Bi2NiO6Rh (P2_1/c) | r²SCAN+U | theoretical energy gap 0.00 eV
CaNi2O12Sr3W2 (P1) | HSE | theoretical energy gap 4.39 eV
Ra3Cm2MoO9 (P-3m1) | HSE | theoretical energy gap 2.52 eV
Au2Cu4Pt3 (C2/m) | r²SCAN | theoretical energy gap 0.00 eV
Ag2TiF8 (P-3m1) | HSE | theoretical energy gap 2.71 eV
SrHg2Br6 (C2/m) | HSE | theoretical energy gap 2.37 eV
CoPO4 (Cmcm) | HSE | theoretical energy gap 2.74 eV
K2NaO3Sc (Cmme) | r²SCAN | theoretical energy gap 3.40 eV